First-principles data

We ran r²SCAN+rVV10 on cubic Cu₃ZrTe₄ (space group P4̄3m, #215) and found that its V_zz at the Cu nucleus is -0.84 ×10²¹ V/m², its EFG asymmetry (Cu) is 0.00, its Cu quadrupolar coupling constant C_Q (absolute value) is 4.46 MHz, its max. NQR freq. (Cu) is 2.23 MHz, its V_zz at the Zr nucleus is 0.00 ×10²¹ V/m² and its V_zz at the Te nucleus is -22.0 ×10²¹ V/m².

When orthorhombic FeOTe (space group Pmma, #51) is calculated with r²SCAN+rVV10, the 3d-projected electron count per Fe site in the occupied bands is 6.1, the normalized first moment of the occupied Fe 3d projected density of states about E_F is -4.04 eV, the 2p-projected electron count per O site in the occupied bands is 5.2, the normalized first moment of the occupied O 2p projected density of states about E_F is -4.63 eV, the 5s-projected electron count per Te site in the occupied bands is 1.9 and the normalized first moment of the occupied Te 5s projected density of states about E_F is -11.76 eV.

When tetragonal Ca₃Mg₂V₃O₁₂ (space group I4₁/acd, #142) is calculated with r²SCAN+U, the effective valence band density of states (300 K) is 2.4e+20 cm^-3, the ΔE to next VB (same spin) is 0.00 eV and the magnitude of the VBM offset between spin channels is 2.91 eV.

We ran HSE06 on tetragonal Rb₂KCd₂Cl₇ (space group I4/mmm, #139) and found that its calculated minimum direct band gap is 4.56 eV and its bandgap calculated with spin–orbit coupling (SOC) is 3.92 eV.

When Sc5Pt6In (space group Immm) is calculated with r2SCAN, the 3d-projected electron count per Sc site in the occupied bands is 1.8, the normalized first moment of the occupied Sc 3d projected density of states about E_F is -3.08 eV, the 5d-projected electron count per Pt site in the occupied bands is 9.0, the normalized first moment of the occupied Pt 5d projected density of states about E_F is -3.68 eV, the 5s-projected electron count per In site in the occupied bands is 1.2 and the normalized first moment of the occupied In 5s projected density of states about E_F is -6.38 eV.

We ran r2SCAN on hexagonal La₂Zn₆Ge₃ (space group P6̄2m, #189) and found that its absorption cross section per unit volume of a small sphere in water from 400 to 700 nm is 9.2 μm²/μm³ and its absorption cross section per unit volume of a small sphere in water from 700 to 1350 nm is 2.4 μm²/μm³.

We ran r2SCAN on orthorhombic Zr₂C (dizirconium carbide) (space group Pnma, #62) and found that its d_NN(Zr–C) is 2.29 angstrom.

When tetragonal Ti₂VRh₉ (space group P4/mmm, #123) is calculated with r2SCAN, the K_0 is 261 GPa.